{"compound": "Nb3C2", "space_group": "P4/mbm", "method": "HSE06 hybrid DFT", "remark": "without LO-TO splitting", "highest zone-center phonon [cm⁻¹]": 559}
{"compound": "Sn4P5", "space_group": "C2/m", "method": "DFT (PBEsol)", "remark": "without LO-TO splitting", "highest zone-center phonon [cm⁻¹]": 255}
{"compound": "rhenium trioxide", "space_group": "P6/mmm", "method": "HSE06 hybrid DFT", "remark": "without LO-TO splitting", "highest zone-center phonon [cm⁻¹]": 910}
{"compound": "Ru2Ni4CoCu", "space_group": "C222", "method": "DFT (PBEsol)", "remark": "without LO-TO splitting", "highest zone-center phonon [cm⁻¹]": 306}
{"compound": "W5Mo4Fe", "space_group": "P4/mmm", "method": "SevenNet-l3i5 (machine-learned potential)", "remark": "without LO-TO splitting", "highest zone-center phonon [cm⁻¹]": 196}
{"compound": "CoCu4", "space_group": "P4_2/m", "method": "MACE-MPA-0 (machine-learned potential)", "remark": "without LO-TO splitting", "highest zone-center phonon [cm⁻¹]": 239}
{"compound": "ordered La4WTe2Se0.5S0.5", "space_group": "C2/m", "method": "DFT (PBEsol)", "remark": "without LO-TO splitting", "highest zone-center phonon [cm⁻¹]": 217}
{"compound": "FePdAl2", "space_group": "P4/mmm", "system": "on the lattice of FeNiAl2", "method": "SevenNet-0 (machine-learned potential)", "remark": "without LO-TO splitting", "highest zone-center phonon [cm⁻¹]": 459}